First-principles data

Compound, Space group, Functional, V/N [Å³ per atom]
monoclinic sodium lithium cadmium fluoride Na2LiCdF6, P2_1/c, r2SCAN, 12.1